Si2N2O (space group Cmc2_1), substitutional titanium on the silicon site, charge -1, spin 1/2, about C1 symmetry, nucleus: Ti with 1 O at 1.84 Å and 3 N at 1.95 to 1.97 Å, part of the defect and with the most spin
functional: HSE06
remark: transition-metal guests' couplings missed their lab check; much of the isotropic part may be the PAW potential's error; the orbital term is left out, and may be large
smallest-magnitude principal value of the ⁴⁷Ti hyperfine tensor: 11.3 MHz
principal value of A(⁴⁷Ti) with the second-largest magnitude: 28.8 MHz
largest-magnitude principal value of the ⁴⁷Ti hyperfine tensor: 66.5 MHz
core contribution to A_iso(⁴⁷Ti): 56.8 MHz